{"formula": "CuLiO2", "sg": "C2/m, #12", "case": "wavelength: 589", "xc": "HSE06 with independent particles", "linear absorption coefficient at a wavelength of 589 nm from HSE06 hybrid-functional bands [per μm]": 0, "HSE06 high-frequency dielectric constant in the independent-particle approximation": 5.42}
{"formula": "Be2MgH6", "sg": "Ibam, #72", "xc": "r2SCAN", "theoretical density [g cm⁻³]": 0.93, "energy relative to the most stable decomposition products [meV atom⁻¹]": 22, "cohesive energy [eV per atom]": 2.72}
{"formula": "AlMn2SiAs4", "sg": "I-4, #82", "xc": "r2SCAN", "G [GPa]": 18, "elastic modulus [GPa]": 50}
{"formula": "Na3As", "sg": "P63/mmc, #194", "case": "temperature: 300, carriers: electrons, doping: 19", "xc": "r2SCAN", "AMSET peak σS² along the most favourable axis divided by σS² along the least favourable axis at equal n-type doping and 300 K": 1.1, "peak dimensionless figure of merit for electron carriers at room temperature with an assumed phonon thermal conductivity κph": 0.12, "electron deformation potential [eV]": 1.2, "high-frequency dielectric constant used as input to AMSET": 7.2}
{"formula": "Zr4O6(OH)4·H2O", "sg": "C2/c", "xc": "r2SCAN", "G [GPa]": 46, "elastic modulus [GPa]": 115}
{"formula": "delafossite YCuO2", "sg": "R-3m", "xc": "r2SCAN+U", "surface energy weighted by Wulff facet area fractions [J/m^2]": 0.88, "Wulff area ratio A_{hkl}/A_total for the dominant form [%]": 83, "flatness of the equilibrium crystal shape": 1, "elongation ratio of the Wulff shape": 1.48, "Wadell sphericity of the Wulff polyhedron": 0.84, "formation energy at a particle size of 5 nm [eV per atom]": -2.554}
{"formula": "Hf6ZnN3(20-1) surface", "sg": "P21/m, #11", "xc": "r2SCAN", "γ_surf [J/m^2]": 1.67}
{"formula": "AlBaON(010) surface", "sg": "Cmce, #64", "xc": "r2SCAN+rVV10", "IE (semilocal DFT) [eV]": 1.53, "semi-local DFT electron affinity (EA) [eV]": -0.89}